Formula & Symmetry & Theory & Result \\
\hline
Sr(OH)F & Pmn21 & r2SCAN & electron effective mass along a 0.50 m_0; electron mass parallel to the c-axis 0.51 m_0; electron m* (∥ b) 0.53 m_0 \\
triclinic C12H21NO4 & P1 & r2SCAN+rVV10 & electron effective mass along a 15 m_0 \\
LiGa(NH2)4 & P21 & r2SCAN+rVV10 & electron m* (∥ b) 0.44 m_0; m_e* (18° from a*) 0.45 m_0; electron effective mass at 18° from the c axis 0.51 m_0 \\
monoclinic C12H15NO2 & P2_1 & r2SCAN+rVV10 & electron m* (∥ b) 2.6 m_0; electron m* at 4° relative to the a axis 4.1 m_0; electron mass 4° off the ab-plane normal 17 m_0 \\
orthorhombic Ra2YMoO6 & Immm & r2SCAN+U & electron m* (∥ b) 0.61 m_0; electron effective mass along a 0.69 m_0; electron mass parallel to the c-axis 5.1 m_0 \\
tetragonal BaSr2Eu2Cl10 & I4/mmm & r2SCAN+rVV10 & m_e* in the ab plane 0.78 m_0 \\
monoclinic InCrBr3 & P2_1/c & r2SCAN+U+rVV10 & electron m* (∥ b) 1.5 m_0; m_e* at 19° from [101] 1.7 m_0; m_e* at 24° from [10−1] 17 m_0 \\
Ba2CuAgAs2 & P-6m2 & r2SCAN+rVV10 & m_e* in the ab plane 0.42 m_0; electron mass parallel to the c-axis 0.79 m_0 \\
monoclinic C16H10O5 & Pc & r2SCAN+rVV10 & electron m* at 4° relative to the a axis 1.6 m_0; electron m* (∥ b) 6.0 m_0; electron mass 4° off the ab-plane normal 12 m_0 \\
rhombohedral RbTbIn2I6 & R3 & r2SCAN+rVV10 & m_e* in the ab plane 3.7 m_0; electron mass parallel to the c-axis 2.2 m_0 \\
triclinic CdNp4O12 & P-1 & r2SCAN & m_e* at 2° from [110] 2.9 m_0; m_e* at 5° from [011] 6.6 m_0; m_e* at 4° from [101] 18 m_0 \\
monoclinic Sr3In2Cl8 & C2/m & r2SCAN+rVV10 & electron m* (∥ b) 0.54 m_0; m_e* at 23° from [101] 0.62 m_0; m_e* at 17° from [10−1] 0.82 m_0 \\
monoclinic NaAl(SO4)2 & C2/m & r2SCAN & electron m* (∥ b) 0.48 m_0; m_e* (13° from a*) 0.57 m_0; electron effective mass at 13° from the c axis 0.58 m_0 \\
CsWO2F3 & Imma & r2SCAN & electron effective mass along a 2.5 m_0; electron m* (∥ b) 2.6 m_0; electron mass parallel to the c-axis 31 m_0 \\
Rb2Na2OsO6 & C2/m & r2SCAN & electron effective mass along a 1.4 m_0; electron m* (∥ b) 1.6 m_0; effective mass of electrons along the ab-plane normal 2.8 m_0 \\
CaCrF5 & C2/c & r2SCAN+U & electron mass parallel to the c-axis 0.80 m_0; electron m* (∥ b) 8.3 m_0 \\
rhombohedral Rb4HgBi2 & R-3m & r2SCAN+rVV10 & m_e* in the ab plane 0.26 m_0; electron mass parallel to the c-axis 0.20 m_0 \\
rhombohedral NaGdTe2 & R-3m & r2SCAN+rVV10 & m_e* in the ab plane 0.49 m_0; electron mass parallel to the c-axis 0.71 m_0 \\
hexagonal BaFe12O19 & P6_3/mmc & r2SCAN+U & m_e* in the ab plane 4.2 m_0; electron mass parallel to the c-axis 3.3 m_0 \\
CoGaTeO6 & P42nm & r2SCAN+U & m_e* in the ab plane 0.72 m_0; electron mass parallel to the c-axis 3.4 m_0 \\
monoclinic Gd(OH)S & P2_1/m & r2SCAN & electron m* (∥ b) 1.7 m_0; electron m* at 8° relative to the a axis 2.2 m_0; electron mass 8° off the ab-plane normal 3.4 m_0 \\
KGeIO6 & P312 & r2SCAN & m_e* in the ab plane 0.55 m_0; electron mass parallel to the c-axis 1.2 m_0 \\
triclinic C7H6ClFN2S & P-1 & r2SCAN+rVV10 & electron m* at 10° relative to the a axis 2.2 m_0; conduction-band effective mass at 5° to the b direction 5.5 m_0; electron mass 6° off the ab-plane normal 17 m_0 \\
trigonal Gd2PoS2 & P-3m1 & r2SCAN+rVV10 & m_e* in the ab plane 0.94 m_0; electron mass parallel to the c-axis 1.2 m_0 \\